Computed values

CaMgZn2Se4 [Amm2] by r2SCAN meta-GGA (remark: doubtful: the cell and its end members may not have kept one structure) → mixing energy relative to MgZnSe<sub>2</sub> and CaZnSe<sub>2</sub> in the Cmmm structure 16.18 meV atom⁻¹